DFT results

At the hybrid DFT (HSE06) level, holes in TbCl2F (C2/c) shows a maximum PF/τ at 300 K of 19 ×10¹⁰ W/(m K² s), a maximum PF/τ at 600 K of 37 ×10¹⁰ W/(m K² s) and a maximum PF/τ at 900 K of 47 ×10¹⁰ W/(m K² s).

At the r2SCAN+SOC level, CB electrons in AgBiSeS (No. 186) (remark: The undoped crystal's own electrons and holes change the coefficient by 10 μV/K or more up to 10¹⁸ per cm³ at 600 K and up to 10¹⁹ at 900 K, and the second set's often at heavier doping and lower temperature too. Those values hang on the gap, and on giving electrons and holes the same relaxation time. r2SCAN usually makes a gap too narrow. HSE06 gives these bands a gap of 0.85 eV) shows a maximum PF/τ at 300 K of 3.8 ×10¹⁰ W/(m K² s), a maximum PF/τ at 600 K of 11 ×10¹⁰ W/(m K² s) and a maximum PF/τ at 900 K of 19 ×10¹⁰ W/(m K² s).

According to r2SCAN+SOC, hole transport in Ag2HgSiTe3Se (No. 8) (remark: The undoped crystal's own electrons and holes change the coefficient by 10 μV/K or more up to 10¹⁸ per cm³ at 600 K and up to 10¹⁹ at 900 K, and the second set's often at heavier doping and lower temperature too. Those values, of which some even have their sign reversed, hang on the gap, and on giving electrons and holes the same relaxation time. r2SCAN usually makes a gap too narrow. HSE06 gives these bands a gap of 0.83 eV) has a maximum S²σ/τ at 300 K for abs(S) ≥ 100 μV/K of 3.6 ×10¹⁰ W/(m K² s) and a maximum S²σ/τ at 600 K for abs(S) ≥ 100 μV/K of 22 ×10¹⁰ W/(m K² s).

According to r2SCAN+SOC, CB electrons in Ca2Zr3O8 (No. 12) has a maximum PF/τ at 300 K of 5.7 ×10¹⁰ W/(m K² s), a maximum PF/τ at 600 K of 17 ×10¹⁰ W/(m K² s) and a maximum PF/τ at 900 K of 31 ×10¹⁰ W/(m K² s).

According to HSE06+SOC, hole transport in La2Bi2Ti3O12 (No. 139) has a maximum PF/τ at 300 K of 21 ×10¹⁰ W/(m K² s), a maximum PF/τ at 600 K of 48 ×10¹⁰ W/(m K² s) and a maximum PF/τ at 900 K of 61 ×10¹⁰ W/(m K² s).

At the HSE06+SOC level, holes in LiCaMgSiN3 (C2/m) shows a maximum PF/τ at 300 K of 7.2 ×10¹⁰ W/(m K² s), a maximum PF/τ at 600 K of 20 ×10¹⁰ W/(m K² s) and a maximum PF/τ at 900 K of 31 ×10¹⁰ W/(m K² s).

According to r2SCAN+SOC, CB electrons in TlClO4 (No. 62) has a maximum PF/τ at 300 K of 12 ×10¹⁰ W/(m K² s), a maximum PF/τ at 600 K of 27 ×10¹⁰ W/(m K² s) and a maximum PF/τ at 900 K of 34 ×10¹⁰ W/(m K² s).

According to HSE06+SOC, electrons in Sr3Al3NbSi2O14 (P321) (remark: The electrons are so heavy that they may hop rather than move in bands, which the calculation assumes) has a maximum PF/τ at 300 K of 16 ×10¹⁰ W/(m K² s), a maximum PF/τ at 600 K of 14 ×10¹⁰ W/(m K² s) and a maximum PF/τ at 900 K of 12 ×10¹⁰ W/(m K² s).

According to r2SCAN+SOC, electrons in Mg2ZrSnO6 (R3) has a maximum S²σ/τ at 300 K for abs(S) ≥ 100 μV/K of 13 ×10¹⁰ W/(m K² s).

According to r2SCAN+SOC, hole transport in ordered Ge0.125Si0.875O2 (No. 152) (remark: The holes are so heavy that they may hop rather than move in bands, which the calculation assumes) has a maximum PF/τ at 300 K of 3.9 ×10¹⁰ W/(m K² s), a maximum PF/τ at 600 K of 6.2 ×10¹⁰ W/(m K² s) and a maximum PF/τ at 900 K of 7.1 ×10¹⁰ W/(m K² s).

At the HSE06+SOC level, CB electrons in AlRhO3 (No. 194) shows a maximum PF/τ at 300 K of 26 ×10¹⁰ W/(m K² s), a maximum PF/τ at 600 K of 55 ×10¹⁰ W/(m K² s) and a maximum PF/τ at 900 K of 67 ×10¹⁰ W/(m K² s).

At the r2SCAN+SOC level, CB electrons in Na2SeO4 (No. 70) shows a maximum PF/τ at 300 K of 3.0 ×10¹⁰ W/(m K² s), a maximum PF/τ at 600 K of 8.3 ×10¹⁰ W/(m K² s) and a maximum PF/τ at 900 K of 15 ×10¹⁰ W/(m K² s).